Computed values

Task: estimate the r²SCAN on r²SCAN+rVV10 geometries result for the adsorbed product of the step Co(CO)3(NO) → Co(CO)2(NO)* + CO on SiO2(101) (α-cristobalite, single SiOH: 4.9 nm⁻²) (coverage 0.61 per nm²) (remark: the product may have lower forms).
Answer: ΔE_vac relative to the adsorbate-free surface 0.19 eV

Q: What does r²SCAN on r²SCAN+rVV10 geometries give for intact adsorbed MoO2Cl2 on AlN(10-10), with one F on each top Al and one H on each top N (coverage 1.08 per nm²)?
A: The ΔE_vac relative to the adsorbate-free surface is 0.74 eV.

Q: What does r²SCAN on r²SCAN+rVV10 geometries give for reacted MoF6 (split into F4MoO (with O from the slab, on O and Ti) and 2 × F (on Ti)) on bare rutile TiO2(110) (coverage 0.87 per nm²) (remark: other products may be lower)?
A: The ΔE_vac relative to the adsorbate-free surface is 0.69 eV.

Q: What does r²SCAN on r²SCAN+rVV10 geometries give for reacted TiI4 (split into I3Ti (on O and Zr) and I (on Zr)) on pristine (-111) facet of m-ZrO2 (coverage 0.75 per nm²) (remark: other products may be lower)?
A: The ΔE_vac relative to the adsorbate-free surface is 0.87 eV.

Q: What does r²SCAN on r²SCAN+rVV10 geometries give for intact adsorbed aniline on β-Si3N4 (10-10) surface without adsorbates (coverage 0.76 per nm²) (remark: at best metastable, as a reacted form is lower; a bond of the surface opens)?
A: The ΔE_vac relative to the adsorbate-free surface is -1.84 eV.

Task: estimate the r²SCAN on r²SCAN+rVV10 geometries result for intact adsorbed EtOH on uncovered (111) face of In2O3 in its bixbyite form (coverage 0.56 per nm²).
Answer: ΔE_vac relative to the adsorbate-free surface -0.41 eV

Q: What does r²SCAN on r²SCAN+rVV10 geometries give for intact adsorbed O3 on clean, dimerized Si0.5Ge0.5(100) with p(2x2) dimer buckling (coverage 0.82 per nm²) (remark: one random arrangement of the alloy; at best metastable, as a reacted form is lower)?
A: The ΔE_vac relative to the adsorbate-free surface is 0.52 eV.

Q: What does r²SCAN on r²SCAN+rVV10 geometries give for the adsorbed product of the step Si-H* + Ni(acac)2 → Si-Ni(acac)* + Hacac on Si(100)-(2×1):H with H–Si–Si–H dimers (coverage 0.85 per nm²) (remark: the product may have lower forms)?
A: The ΔE_vac relative to the adsorbate-free surface is -0.44 eV.

Task: estimate the r²SCAN on r²SCAN+rVV10 geometries result for intact adsorbed TiI4 on bare, unpassivated (0001) surface of the α polymorph of Al2O3 (coverage 0.73 per nm²) (remark: partly dissociated, with a bond stretched by over 18%; at best metastable, as a reacted form is lower).
Answer: ΔE_vac relative to the adsorbate-free surface 0.49 eV

Q: What does r²SCAN on r²SCAN+rVV10 geometries give for intact adsorbed SiBr4 on hydroxylated monoclinic HfO2(-111) surface (2.3 terminal OH/nm², 2.3 bridging OH/nm²) (coverage 0.76 per nm²) (remark: partly dissociated, with a bond stretched by over 18%; at best metastable, as a reacted form is lower)?
A: The ΔE_vac relative to the adsorbate-free surface is 0.56 eV.

Task: estimate the r²SCAN on r²SCAN+rVV10 geometries result for intact adsorbed NMe3 on adsorbate-free Ge(100) with buckled Ge-Ge dimers in a p(2×2) arrangement (coverage 0.78 per nm²).
Answer: ΔE_vac relative to the adsorbate-free surface -0.93 eV

Task: estimate the r²SCAN on r²SCAN+rVV10 geometries result for the adsorbed product of the step NH2* + H2O2 → OOH* + NH3 on amorphous Si2N2O (NH2: 1.7 nm⁻², OH: 3.4 nm⁻², NH: 3.4 nm⁻²) (coverage 0.85 per nm²) (remark: one small patch, and a learned potential made the glass; the surface is metastable, as it has a lower form; the product may have lower forms).
Answer: ΔE_vac relative to the adsorbate-free surface 0.42 eV

Task: estimate the r²SCAN on r²SCAN+rVV10 geometries result for intact adsorbed hexafluorobutadiene on clean (10-10) surface of GaN (coverage 1.01 per nm²).
Answer: ΔE_vac relative to the adsorbate-free surface 1.24 eV

Task: estimate the r²SCAN on r²SCAN+rVV10 geometries result for reacted Si2H6 (split into H5Si2 (on O) and H (on Ga)) on β-Ga2O3 (010) surface without adsorbates (coverage 0.73 per nm²) (remark: the surface is metastable, as it has a lower form; other products may be lower).
Answer: ΔE_vac relative to the adsorbate-free surface -0.56 eV

Q: What does r²SCAN on r²SCAN+rVV10 geometries give for intact adsorbed acetic acid on clean (110) surface of In0.5Ga0.5As (coverage 0.69 per nm²) (remark: the alloy is an ordered stand-in)?
A: The ΔE_vac relative to the adsorbate-free surface is -0.51 eV.